Computed values

DFT (r2SCAN) predicts that an O atom (neighbours Ga at 1.85 Å (which has 4 O), Zn at 2.05 Å (5 O), In at 2.24 Å (6 O); 3.04 Å from the defect) at an O vacancy (charge +1; the missing O was bonded to 1 In and 2 Ga; nearest metals Ga at 1.7 Å, In at 2.1 Å, Ga at 2.3 Å, Ga at 3.2 Å and Ga at 3.7 Å) in amorphous In-Ga-Zn-O (In:Ga:Zn = 2:3:1) (remark: not checked against measurements; a learned potential made the glass; this form is never the stable one in HSE06) has an isotropic component of the ¹⁷O hyperfine tensor of -54.0 MHz, a smallest-magnitude ¹⁷O A-tensor principal component of -45.2 MHz, a principal value of A(¹⁷O) with the second-largest magnitude of -45.4 MHz and a largest-magnitude principal value of the ¹⁷O hyperfine tensor of -71.4 MHz.
DFT (r2SCAN) predicts that an O atom (neighbours Ga at 1.95 Å (which has 5 O), In at 2.03 Å (3 O), In at 2.17 Å (5 O); 2.75 Å from the defect) at an O vacancy (charge +1; the missing O was bonded to 1 In and 2 Ga; nearest metals In at 1.5 Å, Ga at 1.8 Å, Ga at 3.5 Å, Ga at 3.5 Å and In at 3.5 Å) in amorphous In-Ga oxide (In:Ga = 1:1) (remark: not checked against measurements; a learned potential made the glass; this form is never the stable one in HSE06) has an isotropic component of the ¹⁷O hyperfine tensor of -28.6 MHz, a smallest-magnitude ¹⁷O A-tensor principal component of -16.9 MHz, a principal value of A(¹⁷O) with the second-largest magnitude of -18.2 MHz and a largest-magnitude principal value of the ¹⁷O hyperfine tensor of -50.7 MHz.
DFT (r2SCAN) gives an O atom (neighbours Ga at 1.82 Å (which has 3 O), Zn at 1.88 Å (3 O), Zn at 1.94 Å (4 O); 3.16 Å from the defect) at an O vacancy holding one H (charge 0; as H on metal; the missing O was bonded to 1 Ga and 3 Zn; nearest metals Ga at 1.8 Å, Zn at 1.9 Å, Zn at 2.4 Å, Zn at 2.7 Å and Ga at 2.9 Å) in amorphous In-Ga-Zn-O (In:Ga:Zn = 1:3:6) (remark: not checked against measurements; a learned potential made the glass; it may ionize in a larger cell; this form is never the stable one in HSE06) an isotropic component of the ¹⁷O hyperfine tensor of -77.0 MHz, a smallest-magnitude ¹⁷O A-tensor principal component of -63.0 MHz, a principal value of A(¹⁷O) with the second-largest magnitude of -63.0 MHz and a largest-magnitude principal value of the ¹⁷O hyperfine tensor of -104 MHz.
DFT (r2SCAN) predicts that an O atom (neighbours Ga at 1.87 Å (which has 3 O), In at 2.12 Å (4 O), In at 2.16 Å (4 O); 1.98 Å from the defect) at an O vacancy (charge +1; the missing O was bonded to 1 In, 1 Ga and 1 Zn; nearest metals Ga at 1.5 Å, Zn at 2.0 Å, In at 2.4 Å, Zn at 3.0 Å and In at 3.6 Å) in low-density a-InGaZnO4 model with ρ = 5.24 g·cm⁻³ (remark: not checked against measurements; a learned potential made the glass; this form is never the stable one in HSE06) has an isotropic component of the ¹⁷O hyperfine tensor of -54.1 MHz, a smallest-magnitude ¹⁷O A-tensor principal component of -41.9 MHz, a principal value of A(¹⁷O) with the second-largest magnitude of -42.3 MHz and a largest-magnitude principal value of the ¹⁷O hyperfine tensor of -78.3 MHz.